Calculated properties

Calculations on Ti4WGe3 (I4/mcm) with HSE06 yield a density of states within about 0.4 eV of the Fermi level of 0.430 states/eV per atom.